Nb2Ni4Al3Ge3 [I4/mmm] (at 5 GPa) was studied in DFT-r2SCAN, where its change in volume equals -2.787 %.